| crystal | symmetry | system | theory | remark | dipole moment per step-edge period μ_step (positive for a work function decrease) [D] |
|---|---|---|---|---|---|
| Ir | Fm-3m | [1-12]-oriented step edge on the (110) face, obtained from the unreconstructed stepped (13 11 -1) surface with single-layer steps and 13.3 Å terraces | LDA on rescaled PBEsol geometries | rough, as it depends on the slab's thickness; such dipoles came out smaller than the few measured ones | 0.023 |